Simulation summary

CuPtW in #129 was studied in r2SCAN+rVV10, where its formation energy from the elements equals -0.16 eV atom⁻¹.

Within LDA, 9R-BaRuO3 in R-3m (remark: doubtful: it includes the strain energy of another functional's geometry) is found to have a formation energy from the elements of -2.38 eV atom⁻¹.

AlZnAu2Mg in #156 was studied in LDA (remark: doubtful: it includes the strain energy of another functional's geometry), where its formation energy from the elements equals -0.38 eV atom⁻¹.

Within LDA, Mo6V3Nb3Si4 in #1 (remark: doubtful: it includes the strain energy of another functional's geometry) is found to have a formation energy from the elements of -0.45 eV atom⁻¹.

Pd4V3Ta in #107 was studied in rMS-RPBEl (remark: doubtful: it includes the strain energy of another functional's geometry), where its formation energy from the elements equals -0.26 eV atom⁻¹.

Mo5V4 in #139 was studied in PET-OMat-S (machine-learned potential), where its formation energy from the elements equals -0.11 eV atom⁻¹.

V2Mg2O7 in #12 was studied in PBEsol, where its formation energy from the elements equals -2.59 eV atom⁻¹. Experimentally, V2Mg2O7 (phase not stated) has a formation enthalpy of -2836 kJ/mol, or -2.672 eV/atom (298 K).

Within SCAN+rVV10, Ga2Nb3C in #213 (remark: doubtful: it includes the strain energy of another functional's geometry) is found to have a formation energy from the elements of -0.55 eV atom⁻¹.

Within r2SCAN+D3(BJ)-ATM, In3Ti3Sc in #176 (remark: doubtful: it includes the strain energy of another functional's geometry) is found to have a formation energy from the elements of -0.26 eV atom⁻¹.

PdAu4 in I4/m was studied in rMS-RPBEl (remark: doubtful: it includes the strain energy of another functional's geometry), where its formation energy from the elements equals -0.07 eV atom⁻¹.

SrTe3 in P-421m was studied in AM05, where its formation energy from the elements equals -0.85 eV atom⁻¹.

Hf5Te4 in I4/m was studied in N12 (remark: doubtful: it includes the strain energy of another functional's geometry), where its formation energy from the elements equals -0.72 eV atom⁻¹.

Within PBEsol, Hf3Zr3CoIn2 in P-62m is found to have a formation energy from the elements of -0.25 eV atom⁻¹.

PdNi3FeZr in #160 was studied in PET-OMat-S (machine-learned potential), where its formation energy from the elements equals -0.26 eV atom⁻¹.

Au5CaGe2 in #71 was studied in r2SCAN+SOC (remark: doubtful: it includes the strain energy of another functional's geometry), where its formation energy from the elements equals -0.28 eV atom⁻¹.

TaCuAgLiTe4 in #16 was studied in LDA, where its formation energy from the elements equals -0.33 eV atom⁻¹.

Ni8PtFeMn2 in #8 was studied in PET-OMat-S (machine-learned potential), where its formation energy from the elements equals -0.15 eV atom⁻¹.

Within HSE06, Sn6Cu2Au3Co in #12 (remark: doubtful: it includes the strain energy of another functional's geometry) is found to have a formation energy from the elements of -0.04 eV atom⁻¹.

Within PET-OMat-S (machine-learned potential), Al2Ga2In2P3Sb2As in #1 is found to have a formation energy from the elements of -0.22 eV atom⁻¹.

Within PBEsol, CoNbTi2 in #123 is found to have a formation energy from the elements of -0.19 eV atom⁻¹.

SnAg4Au in #38 was studied in r2SCAN, where its formation energy from the elements equals 0.02 eV atom⁻¹.

Within r2SCAN, Ti2ZnAl3 in P63/mmc is found to have a formation energy from the elements of -0.40 eV atom⁻¹.

V2Al3 in Cmcm was studied in LDA (remark: doubtful: it includes the strain energy of another functional's geometry), where its formation energy from the elements equals -0.09 eV atom⁻¹.

Within MACE-MPA-0 (machine-learned potential), Cr2AlB2 in Cmmm is found to have a formation energy from the elements of -0.47 eV atom⁻¹.